Simulation summary

* hexagonal perovskite RbMgH3: r2SCAN volume 14.3 Å³/atom
* BiSbTe2S [R3m]: r²SCAN+rVV10 volume 30.9 Å³/atom
* BaSc2F8 [C2/m]: r2SCAN volume 12.3 Å³/atom
* InRuO4 [P21/c]: r2SCAN volume 11.7 Å³/atom
* Pb3Zr2TiO9 [P3m1]: r2SCAN volume 13.9 Å³/atom
* TaRhP [Pnma]: r2SCAN volume 14.1 Å³/atom
* BiMnS2Br [C2/m]: r2SCAN volume 23.7 Å³/atom
* BaRuIrO6 [P312]: r2SCAN volume 15.0 Å³/atom